Calculated properties

Crystal	Space group	System	Theory	Remark	Density of states within about 0.4 eV of the Fermi level [states/eV per atom]
ordered Hf0.75Zr0.25Te0.75S0.5Se0.75	Cm, No. 8	-	optB86b-vdW	doubtful	0.150
ScGaAl2P4	P4/mmm, No. 123	V_Ga^{0}, biaxially strained by +3% in the (001) plane, cell of 32 atoms	GGA-PBE	-	0.375